Task: estimate the r2SCAN+SOC result for electrons in spinel HgIn₂S₄.
Answer: Seebeck coefficient at 300 K (doping 1e+18 per cm³) -197 μV/K and Seebeck coefficient at 300 K (doping 1e+19 per cm³) -64 μV/K

Q: What does r2SCAN+U give for monoclinic CaCoGe₂O₆ in C2/c?
A: The highest phonon frequency is 886 cm-1, the highest longitudinal phonon frequency at gamma is 862 cm-1, the mean phonon frequency is 378 cm-1, the Debye temperature of the mean phonon frequency is 726 K, the widest phonon gap is 159 cm-1 and the zero point energy is 70.3 meV/atom.

Task: estimate the DFT-HSE06 result for the Ta 4f7/2 core level of hexagonal CaTa₄O₁₁ in P6₃22.
Answer: binding energy from the valence band top 22.71 eV

Q: What does r2SCAN and r2SCAN+rVV10 give for mixed-valence perovskite CsAuCl₃?
A: The static dielectric constant is 14.